Within PBEsol on r²SCAN+rVV10 geometries, an unsupported ultrathin film of rutile-phase TiO2 (P42/mnm) consisting of 6 cation planes parallel to (110) (2×1 cell, bare, doped with 1 N for O and 1 F for O per 38 Å² cell, dopants in the outermost cation layer) (remark: not checked against measurements) is found to have a solution energy of N taking up HF and NH3 and giving off H2O of 1.059 eV per N and a dopant-induced shift in the vacuum-level step ΔE_vac (dopant side minus far side) of -0.25 eV.
Within LDA on r²SCAN+rVV10 geometries, a free-standing (100) slab of polar orthorhombic (Pca21) Hf0.5Zr0.5O2 with 6 cation layers (polar axis c, Hf and Zr in alternate planes, 1×2 cell, bare, doped with 1 N for O and 1 F for O per 51 Å² cell, dopants in the second cation layer at the face with the lower vacuum level before doping) (remark: not checked against measurements; the doped film is only metastable) is found to have a solution energy of N taking up HF and NH3 and giving off H2O of 1.765 eV per N and a change with doping in E_vac(high) − E_vac(low), with high and low denoting the faces as ranked before doping of 0.34 eV.
a free-standing (101) film of 6 cation layers cut from tetragonal (P42/nmc) ZrO2 (indexed on a 3.6 × 3.6 × 5.2 Å cell, with 2 H2O taken up on each face, doped with 2 N for O and 1 O vacancy per 45 Å² cell, dopants in the outermost cation layer) was studied in one-shot HSE06 on r²SCAN+rVV10 orbitals and geometries (remark: not checked against measurements), where its solution energy with NH3 consumed and H2O released equals 1.125 eV per N.